(010)-oriented NiPtSi2 surface (#31), 5.4 Å film by r2SCAN => electronic density of states at the Fermi level N(EF) 0.699 states/eV per atom